First-principles data

optB86b-vdW run on HfPdCu [P4/nmm, tetragonal] finished: V/N = 16.0 Å3/atom